tetragonal RbCl2F in P4/mmm, tetragonal, [100] axis strained uniaxially by +1% by B3LYP => lowest zone-centre optic mode frequency (negative when imaginary) 56.92 1/cm
hexagonal ScZr5 in P-62m, hexagonal by PET-OMAD-S (machine-learned potential) => lowest zone-centre optic mode frequency (negative when imaginary) 88.28 1/cm
Sc2Zr2CoNiZn2 in I4mm by HSE06 => lowest zone-centre optic mode frequency (negative when imaginary) 55.15 1/cm
orthorhombic IrPtGeSi in Pmc21, orthorhombic by MACE-MPA-0 (machine-learned potential) => lowest zone-centre optic mode frequency (negative when imaginary) 55.52 1/cm
cubic TaFeIrAl in F-43m, cubic by r²SCAN => lowest zone-centre optic mode frequency (negative when imaginary) 164.1 1/cm
orthorhombic Y2MnCo2 in Immm, orthorhombic by HSE06 (remark: doubtful) => lowest zone-centre optic mode frequency (negative when imaginary) -202.3 1/cm
trigonal Ga5AlP2Sb4 in P3m1, trigonal by PET-OMAD-S (machine-learned potential) => lowest zone-centre optic mode frequency (negative when imaginary) 30.32 1/cm
MgZn8 in I4/mmm by MACE-MPA-0 (machine-learned potential) => lowest zone-centre optic mode frequency (negative when imaginary) 53.73 1/cm
AlB2-type ScB2 in P6/mmm by rVV10 => lowest zone-centre optic mode frequency (negative when imaginary) 408.5 1/cm
rhombohedral Sc2Fe3Ir in R-3m, rhombohedral by r²SCAN (remark: doubtful) => lowest zone-centre optic mode frequency (negative when imaginary) 153.2 1/cm
trigonal HfSeTe in P3m1, trigonal, +3% (0001) biaxial strain by r2SCAN+D3(BJ) => lowest zone-centre optic mode frequency (negative when imaginary) 90.71 1/cm
monoclinic ordered HgS0.25Se0.75 in Cm, monoclinic by PBEsol => lowest zone-centre optic mode frequency (negative when imaginary) 19.04 1/cm
tetragonal LaCo2B2 in I4/mmm, tetragonal, -3% (001) biaxial strain by MACE-MPA-0 (machine-learned potential) => lowest zone-centre optic mode frequency (negative when imaginary) 132.0 1/cm
BaCu2O3 in Cmmm by HSE06 => lowest zone-centre optic mode frequency (negative when imaginary) 108.8 1/cm
tetragonal Cs2SeI4 in I4/mmm, tetragonal, +1.2% (001) biaxial strain by r²SCAN => lowest zone-centre optic mode frequency (negative when imaginary) 16.32 1/cm, relative permittivity ε_r (electronic contribution, averaged over directions) 3.490, directionally averaged long-wavelength refractive index 1.868
monoclinic MoAs2 in C2/m, monoclinic, [001] axis strained uniaxially by +3% by MACE-MPA-0 (machine-learned potential) => lowest zone-centre optic mode frequency (negative when imaginary) 130.2 1/cm